Calculated properties

Calculations on a C atom (in C5H2F6O2; bonded to 2 C and O) of reacted hexafluoroacetylacetone (enol) (inserted into a surface Si-Si bond) on NH₂/H-terminated Si(100)-(2×1) (one of each per dimer, all NH₂ on the same side of the dimer row) (coverage 0.85 per nm²) with HSE06 ΔSCF on r²SCAN+rVV10 geometries (remark: not checked against measurements; other products may be lower; less sure, as electrons probably drifted into a level that the hole pulls down) yield a change in carbon 1s binding energy from that of carbon bonded to O and 2 C in gaseous hexafluoroacetylacetone at heavy-atom distances of 1.31, 1.36 and 1.52 Å of -3.25 eV.

Calculations on the gas-phase protolysis Pt(MeCp)(CH3)3 + (CH3)3CNH2 → Pt((CH3)3CNH)(MeCp)(CH3)2 + CH4 with r²SCAN-D4//ωB97X-D3(BJ) (remark: the same calculation in ωB97M-V missed its lab check on transition metals' reaction enthalpies) yield a 298 K reaction enthalpy of 20.6 kJ mol⁻¹.

With RPBE//rev-vdW-DF2, we obtain for the reaction Al(CH3CH(CH2)CH3)2* + ZrCp2Cl2* → Al(CH3CH(CH2)CH3)2Cl* + ZrCp2Cl* on Al-terminated D023-ZrAl3(110) (remark: this method puts whole depositions too far uphill) a reaction energy with each species adsorbed separately of -0.06 eV.

Calculations on a C atom (bonded to H and 2 C) of intact adsorbed hexafluoroacetylacetone (enol) on fluorinated monoclinic HfO₂(001) surface with 7.6 bridging F atoms per nm² (coverage 0.95 per nm²) with r²SCAN on r²SCAN+rVV10 geometries (remark: one of several forms of this termination; the surface is metastable, as it has a lower form; at best metastable, as a reacted form is lower) yield a Bader effective charge of carbon in the ground state of 0.16 e, a final-state Bader charge of C, including the core-hole charge of -1.19 e and a Bader electrons gained by the adsorbate upon core-hole creation (overestimates the charge transfer) of 0.21.

Calculations on polar o-phase (Pca21) Hf₀.₅Zr₀.₅O₂ containing uncompensated O vacancies at a site concentration of 1.56% (clamped to the polar phase's (001) plane at 0% biaxial strain, in its own lowest orientation, one quasi-random Hf16Zr16O63 cell) with DFT (r2SCAN) (remark: not checked against measurements) yield an energy referenced to the polar Pca21 film of 0.0 meV per formula unit.

Calculations on extra H atom at an interstitial site near the amorphous HfO₂/amorphous Al₂O₃ interface (1.9 Å into the amorphous Al2O3 from interface 1, bonded to 1 O at charge +1, bonded to 2 Al at charge -1, Fermi level at the VBM of amorphous HfO2, against H2 molecules) with hybrid DFT (HSE06) (remark: one site in one model; not converged with the cell's size; not checked against measurements) yield a defect formation energy in charge state -1 of 4.34 eV.

Calculations on randomly placed Pd atoms on Ni sites in NiAl (space group Pm-3m) (25.0 per 100 lattice sites, or 50% of the Ni sites) with DFT-PBEsol yield a D_calc of 7.03 g/cm3 and a volumetric strain with respect to the ideal crystal with an equal number of sites (error bar of at least 0.5 percentage points) of 10.9 %.

Calculations on an O atom (bonded to 1 In, 1 Ga and 2 Zn; 3.29 Å from the defect) at an O vacancy (charge +2; the missing O was bonded to 4 Zn; nearest metals Zn at 1.9 Å, Zn at 2.2 Å, Zn at 2.4 Å, Zn at 2.7 Å and Zn at 2.9 Å) in amorphous In-Ga-Zn-O (In:Ga:Zn = 1:1:2) with HSE06 on r²SCAN geometries (remark: such values missed their lab check; a learned potential made the glass) yield a ¹⁷O C_Q of 2.59 MHz.